Computed values

GeS₂ [I-42d], under uniaxial strain of +2.4% in the [110] direction; r²SCAN (remark: without LO-TO splitting); highest-frequency Γ mode without LO–TO splitting: 405 cm^-1
InAlSi₂S₆ [Cm], +2.4% uniaxial deformation along [100], cell otherwise fixed; r2SCAN+D3(BJ) (remark: without LO-TO splitting); highest-frequency Γ mode without LO–TO splitting: 581 cm^-1